1. Hg3Ga4I4 in C2/m: r2SCAN+rVV10 plasma energy ħω_p 0.37 eV, rms band velocity at the Fermi level 2.58 ×10⁵ m/s, ρ$_{0λ}$ product 994 ×10⁻¹⁶ Ω m², smallest principal plasma frequency 0.27 eV, ħω_p (max) 0.50 eV, best-axis ρλ 598 ×10⁻¹⁶ Ω m²
2. Ti6GaSn2 in P-62m: r²SCAN plasma energy ħω_p 1.63 eV, rms band velocity at the Fermi level 1.60 ×10⁵ m/s, ρ$_{0λ}$ product 33.3 ×10⁻¹⁶ Ω m², smallest principal plasma frequency 1.35 eV, ħω_p (max) 2.07 eV, best-axis ρλ 21.1 ×10⁻¹⁶ Ω m²
3. Heusler Ni$_{2}$ZnGe: r²SCAN plasma energy ħω_p 6.94 eV, rms band velocity at the Fermi level 7.02 ×10⁵ m/s, ρ$_{0λ}$ product 7.20 ×10⁻¹⁶ Ω m²
4. Ba2Ir5B4 in Fmmm: r²SCAN plasma energy ħω_p 3.15 eV, rms band velocity at the Fermi level 3.87 ×10⁵ m/s, ρ$_{0λ}$ product 22.5 ×10⁻¹⁶ Ω m², smallest principal plasma frequency 2.89 eV, ħω_p (max) 3.44 eV, best-axis ρλ 20.4 ×10⁻¹⁶ Ω m²